Q: What does r2SCAN+rVV10 give for Cl6Cs2IrTl (#225)?
A: The nearest neighbours (Ir–Cl) is 2.35 Å, the nearest neighbours (Tl–Cl) is 2.95 Å and the nearest neighbours (Cs–Cl) is 3.76 Å.